First-principles data

* CoSi in P213, (201) surface, outer planes as cut: Co/Co/Si/Si at depths of 0.0/0.2/0.3/0.6 Å: RPBE//rev-vdW-DF2 (remark: not checked against measurements) work function 4.26 eV [observed: CoSi (P213): work function = 4.87 eV (polycrystal)]
* (10-10) 180° domain wall decorated with an oxygen vacancy in wurtzite ZnO, the zigzag inversion boundary IDB*, charge +2, one defect per 201 Å² of wall, wall moving held flat: r2SCAN on r2SCAN+rVV10 geometries (remark: not checked against measurements; uncorrected for its images' field, which can attract the wall) barrier for the wall to step through the defect (easier direction) 2.076 eV, barrier for the wall to step through the defect (harder direction) 2.551 eV, highest overall climb for the wall to pass the defect (easier direction) 3.163 eV, highest overall climb for the wall to pass the defect (harder direction) 3.172 eV